With HSE06 on r2SCAN geometries, we obtain for an H on metal at an O vacancy holding one H (charge +1) in amorphous InGaZnO4 (remark: such values missed their lab check, which had only other elements; a learned potential made the glass; some sites aren't minima in HSE06; some sites include a lasting rearrangement of the glass) a size of the quadrupole coupling C_Q of ²H (mean over 48 sites) of 0.058 MHz, a size of the quadrupole coupling C_Q of ²H (lowest of 48 sites) of 0.027 MHz, a size of the quadrupole coupling C_Q of ²H (highest of 48 sites) of 0.078 MHz, a scatter (1σ) of the size of the quadrupole coupling C_Q of ²H (over 48 sites) of 0.014 MHz, a size of the quadrupole coupling C_Q of ²H (mean over the 4 sites where it's bonded to 1 Ga) of 0.073 MHz and a size of the quadrupole coupling C_Q of ²H (mean over the 8 sites where it's bonded to 1 Ga and 1 Zn) of 0.064 MHz.